Crystal	Space group	System	Theory	Remark	Result
Lu(SeO3)F	P21/m	F on the O site, 2e site (0.08, 0.25, 0.47)	r²SCAN with HSE06 band edges	-	photoluminescence linewidth at 300 K for recombination of a conduction-band electron with the defect in charge state +1 0.92 eV
β-Ba2TiO4	-	F-on-O substitution, 4e site (0.28, 0.01, 0.57)	r²SCAN with HSE06 band edges	further charges may be stable	emission FWHM at 300 K for hole capture in charge state 0 0.74 eV